1. Ag1 Cu1 Ir1 Mg3 Y3 (P3): DFT (r2SCAN) length of lattice vector a 7.526 Å, unit cell dimension c 4.009 Å
2. Co3 Cs1 O6 (C2/m): DFT (r2SCAN) length of lattice vector a 4.836 Å, b-axis lattice constant 8.374 Å, unit cell dimension c 7.220 Å, density 4.726 g/cc, mean nearest-neighbour distance 1.986 Å, ∠(a, c) of the conventional cell 102.8 °